Q: What does r²SCAN on r²SCAN+rVV10 geometries give for a surface Hf atom (bonded to 3 O and 3 F, and to O of the adsorbate; 2.7 Å below the adsorbate-free surface's top heavy atom) beside intact adsorbed H2O on amorphous HfO2 with 6.7 F per nm² (coverage 0.84 per nm²) (remark: one small patch, and a learned potential made the glass; the surface is metastable, as it has a lower form; a bond of the surface opens)?
A: The ground-state partial charge on Hf from Bader analysis is 2.70 e and the Bader charge of Hf with the core hole (hole charge included) is 2.87 e.